We ran r2SCAN+rVV10 on wurtzite MgO with 6 Be for Mg in 16 formula units (lowest arrangement found, stress-free) (remark: not checked against measurements; the rock-salt cell is probably only metastable; the rock-salt cell is far from its ideal form; the wurtzite cell's phonons weren't tested) and found that its energy relative to the rock-salt phase is -75.0 meV per formula unit.